{"compound": "film of Ta0.6Hf0.4O2.3 on Ge7Sn", "method": "dielectric-dependent PBE0", "remark": "a learned potential made the glass; this method failed its lab check", "calculated dielectric film band gap (Eg) [eV]": 5.631}